Calculated properties

Q: What does DFT-r2SCAN give for LiGaMo2O8 (space group P-1, triclinic) (under biaxial strain of -2.4% in the (010) plane) (remark: without LO-TO splitting)?
A: The maximum zone-center phonon frequency (no LO-TO splitting) is 1000 cm⁻¹.

Task: estimate the PBE0@PBE result for β-Si3N4.
Answer: calculated energy gap 6.45 eV
In the lab, Si3N4 (amorphous) shows a band gap of 5.0 eV (approximate value).

Q: What does DFT-r2SCAN give for ordered Ta0.5Nb0.5N (space group Pmm2, orthorhombic)?
A: The DOS near EF (about ±0.2 eV) is 0.048 states/eV per atom.

Task: estimate the MACE-MPA-0 (machine-learned potential) result for InSn (space group P63/mmc, hexagonal) (under biaxial strain of -0.5% in the (11-20) plane).
Answer: lowest zone-center optical phonon frequency (negative if imaginary) 62.62 cm⁻¹

Q: What does PET-OMat-S+D3(BJ) (machine-learned potential) give for CrO3 (space group Ama2, orthorhombic) (under biaxial strain of -1.2% in the (001) plane)?
A: The E_strain is 0.831 meV per atom and the average of the two in-plane principal stresses (tension taken as positive) is -0.755 GPa.

Q: What does DFT-PBEsol give for LaYAl2O6 (space group P-3m1, trigonal)?
A: The harmonic mean of the directional hole effective masses is 1.710 m0, the Hill-averaged shear modulus GH is 63.57 GPa, the E_VRH is 169.4 GPa, the C11 is 209.1 GPa and the C12 is 130.4 GPa.

Task: estimate the rev-vdW-DF2 result for MnTe (space group Cmcm, orthorhombic) (under uniaxial strain of +2.4% in the [010] direction, other dimensions fixed).
Answer: DOS near EF (about ±0.4 eV) 0.693 states/eV per atom and maximum local spin moment 3.519 μB
Experimentally, unstrained MnTe (NiAs type, P63/mmc) has an ordered moment of 5 μB (for Mn).

Q: What does CHGNet 0.3.0 (machine-learned potential) give for RhPt (space group P4/mmm, tetragonal) (under biaxial strain of +1.6% in the (110) plane)?
A: The E_strain is 3.155 meV per atom and the average of the two in-plane principal stresses (tension taken as positive) is 1.932 GPa.

Q: What does DFT-r2SCAN give for InAl5N5Sb (space group P3m1) (+2% biaxial strain in the (0001) plane)?
A: The DOS near EF (about ±0.4 eV) is 0.108 states/eV per atom, the E_strain is 10.82 meV per atom and the average of the two in-plane principal stresses (tension taken as positive) is 6.002 GPa.

Q: What does PET-OMat-S (machine-learned potential) give for Ni3In (space group Pm-3m, cubic)?
A: The V/N is 13.0 A^3/atom.

Q: What does MACE-MPA-0 (machine-learned potential) give for SrZrO3 (space group Amm2)?
A: The formation energy per atom is -3.36 eV atom⁻¹.
Experimentally, SrZrO3 (Pnma) has a formation enthalpy of -1767.3 kJ/mol (298 K).

Task: estimate the DFT (LDA) result for RhCo3Ni4Al8 (space group P4/mmm, tetragonal) (+0.75% shear deformation between [110] and [001]).
Answer: DOS near EF (about ±0.4 eV) 0.503 states/eV per atom, E_strain 0.285 meV per atom and shear stress σs 1.063 GPa

Task: estimate the DFT-PBEsol result for cubic HfO2 (space group Fm-3m).
Answer: static dielectric constant 33.8
Measurements on HfO2 (Fm-3m) find a static permittivity of 22 (single crystal, 298 K, stabilized with 15% yttria).

Task: estimate the DFT-PBE result for IrPt2Ni2Si4 (space group P3m1, trigonal).
Answer: V/N 15.2 A^3/atom

Task: estimate the DFT-PBEsol result for orthorhombic Ca2Si (space group Pnma, orthorhombic) (+1.8% shear deformation between [100] and [010]).
Answer: E_strain 0.969 meV per atom and shear stress σs 0.649 GPa

Q: What does DFT-PBEsol give for CsSnBrI2 perovskite (space group P4/mmm, tetragonal) (under biaxial strain of -0.75% in the (001) plane)?
A: The average of the two in-plane principal stresses (tension taken as positive) is -0.390 GPa.